When Y₂Au₂Ga (space group #65) is calculated with HSEsol, the density of states within about 0.2 eV of the Fermi level is 0.441 states/eV per atom. We ran r²SCAN+rVV10 on Au₂Si (space group #63) and found that its density of states within about 0.2 eV of the Fermi level is 0.197 states/eV per atom. When CaLiScIn (space group #216) is calculated with optB88-vdW, the density of states within about 0.2 eV of the Fermi level is 0.712 states/eV per atom, the mean Fermi velocity is 3.029 10⁵ m/s, the shear modulus (Hill average) is 26.46 GPa, the Young's modulus (Hill average) is 65.47 GPa, the elastic constant C11 is 61.54 GPa and the elastic constant C12 is 31.50 GPa. When Al2TaC3 (space group P-3m1) (+2% biaxial strain in the (10-10) plane, other dimensions held) is calculated with r²SCAN, the density of states within about 0.2 eV of the Fermi level is 0.278 states/eV per atom, the energy relative to the unstrained cell is 13.69 meV/atom and the mean in-plane stress, positive in tension is 10.18 GPa.